Simulation summary

Calculations on orthorhombic AlPdTb with r2SCAN meta-GGA yield a nearest neighbours (Pd–Al) of 2.59 Å and a nearest neighbours (Tb–Pd) of 2.83 Å.
With r2SCAN meta-GGA, we obtain for HfZnGe (I4/mmm) a nearest neighbours (Hf–Ge) of 2.67 Å and a nearest neighbours (Zn–Zn) of 2.73 Å.